Compound	Symmetry	Case	Functional	Density of states within about 0.4 eV of the Fermi level [states/eV per atom]
TaNbIr6	P-6m2	1 + 1 superlattice	HSE12	0.237
MoCoNi2 intermetallic	P4/mmm, #123	-	rSCAN	1.244
Hf2CuPd intermetallic	P21/m, #11	m/n superlattice, m = 4, n = 4	HSE06 hybrid DFT	0.434
BaCaAu6Ga2 intermetallic	P4mm, #99	m/n superlattice, m = 1, n = 1	HSE06 hybrid DFT	0.337